Simulation summary

Task: estimate the r²SCAN's bands and phonons, by Fröhlich's formula result for zircon-type ZrSiO<sub>4</sub>.
Answer: dimensionless Fröhlich carrier–phonon coupling (greater of α<sub>e</sub> and α<sub>h</sub>, r²SCAN phonons) 4.7